[r²SCAN+rVV10] single Rh atom adsorbed on Re(0001): shortest distance to an Re atom at the transition state of the lowest-barrier hop = 2.43 Å, height h at the TS of the most favorable hop, above the top atom of the clean surface = 1.96 Å, q_Bader at the saddle point of the easiest hop = -0.37 e, magnitude of the Hirshfeld atomic spin population N↑ − N↓ of the adatom at the easiest hop's saddle point = 0.47 μ_B